Calculated properties

crystal & symmetry & system & functional & remark & result & measured \\
\hline
PtNiFe$_{4}$Co$_{6}$ & Fmm2 & - & r2SCAN meta-GGA & doubtful: it includes the strain energy of another functional's geometry & energy relative to the composition-weighted average of Co$_{3}$Fe$_{2}$Ni and Co$_{3}$Fe$_{2}$Pt in their Pmm2 forms -1.104 meV per atom & - \\
SnGeSi & Pmm2 & In-for-Sn substitution (In$_{Sn}$) (site 3 of 4), 25% In doping & DFT (PBEsol) & - & density of states N(E) averaged over approximately E$_{F}$ ± 0.4 eV 0.139 states/eV per atom & - \\
Hf$_{3}$CaBa$_{2}$O$_{9}$ & Amm2 & - & DFT (PBE) & - & theoretical band gap 3.66 eV & - \\
VBGe2 & P3m1 & - & PET-MAD-S 1.6 (machine-learned potential) & without LO-TO splitting & top zone-centre optical mode 477 cm⁻¹ & - \\
L12 AgAu$_{3}$ & Pm-3m & - & DFT (PBEsol) & - & cell volume per atom 16.8 A^3/atom & - \\
L11 CuNi & R-3m & (11-20) surface, 8.7 Å film & EAM (force field) & - & surface energy σ 2.78 J m-2 & - \\
Ga$_{3}$PAs$_{2}$ & P3m1 & C-for-P substitution (C$_{P}$), biaxially strained by +0.5% in the (0001) plane ({111} in cubic notation), substituted fraction 1/4 & DFT (PBE) & - & substitutional energy 3.07 eV & - \\
rhombohedral molybdenum disulphide & - & 2D form, N = 5 layers & r2SCAN+rVV10 & doubtful & electron affinity (EA) 4.64 eV & MoS2 (P63/mmc): electron affinity = 4 eV \\
TaNb2N3 & Amm2 & - & PET-OMat-S (machine-learned potential) & - & cell volume per atom 11.1 A^3/atom & - \\
CdLi & Fd-3m & (111) slab, 11.2 Å thin film & PBE+D3(BJ) & - & vacuum work function 2.98 eV & - \\
α-silicon nitride & P31c & O-for-N substitution (O$_{N}$) (site 3 of 4), substitution level 1/16 & WC & doubtful: it includes the strain energy of another functional's geometry & substitutional energy 1.18 eV & - \\
Ge2CSi7 & Cm & - & DFT (PBE) & - & crystal density 3.165 g/cm3; mean nearest-neighbour (NN) spacing 2.201 angstrom; unit-cell parameter a 19.55 angstrom; lattice constant b 3.734 angstrom; c-axis lattice parameter 5.281 angstrom; β (conventional cell) 105.6 deg & - \\
VNb & Cmmm & (010) slab, 18.6 Å thin film & LDA (VWN) & doubtful: it includes the strain energy of another functional's geometry & surface energy σ 2.39 J m-2 & - \\
HfMg$_{4}$Ca & P-6m2 & - & TPSS & doubtful: it includes the strain energy of another functional's geometry & ΔE$_{f}$ 0.15 eV atom⁻¹ & - \\
2H-copper indium oxide & P6$_{3}$/mmc & Pb-for-In substitution (Pb$_{In}$), substitution level 1/8 & PBE+U+D3(BJ) & doubtful & net magnetic moment of the simulation cell (spin only) 0.122 μ_B; max. atomic spin moment m$_{s}$ 0.022 μ_B & - \\
hcp aluminum & P6$_{3}$/mmc & (10-10) slab, 9.8 Å thin film & DFT (PBE) & - & vacuum work function 4.12 eV & Al (Fm-3m): work function = 4.1 eV (gate electrode metal) \\
Sn2GeSi5 & Cm & - & RPBE & - & theoretical energy gap between occupied and unoccupied states 0.104 eV & - \\
tungsten disulphide & - & neutral S vacancy (V$_{S}$) in a sheet, 36-atom supercell, W-rich conditions & PET-OMat-S (machine-learned potential) & - & defect formation enthalpy ΔH$_{f}$ 1.78 eV & - \\
niobium metal & - & slab cut parallel to the (001) plane, roughly 10 Å in thickness, outermost Nb sites occupied by Ta & DFT (PBE) & - & density of states N(E) averaged over approximately E$_{F}$ ± 0.2 eV 0.885 states/eV per atom & - \\
ordered Ge$_{0.5}$Si$_{0.5}$O$_{2}$ & C222$_{1}$ & Ag-for-Si substitution (Ag$_{Si}$), substitution level 1/4 & r2SCAN meta-GGA & doubtful: it includes the strain energy of another functional's geometry & substitutional energy 11.67 eV & - \\
hcp Ir & P63/mmc & (11-20) surface, 6.9 Å film & DFT (PBE) & - & density of states N(E) averaged over approximately E$_{F}$ ± 0.2 eV 1.650 states/eV per atom & - \\
Cd2SSe & P4/nmm & Cl substituting for S, 1 in 8 & DFT-LDA & doubtful: it includes the strain energy of another functional's geometry & substitutional energy -1.06 eV & - \\
Ga3Al2As4Sb & Cm & neutral Sb-on-Ga antisite (site 1 of 3), 30-atom cell & DFT (PBEsol) & - & net magnetic moment of the simulation cell (spin only) 0.001 μ_B; max. atomic spin moment m$_{s}$ 0.000 μ_B & - \\
ZnNaAs & P4/nmm & with +2.25% equibiaxial strain applied parallel to (001) & DFT (PBEsol) & - & unit-cell parameter a 4.217 angstrom; c-axis lattice parameter 6.945 angstrom & unstrained ZnNaAs (C38, P4/nmm): a = 4.176, c = 7.088 Å \\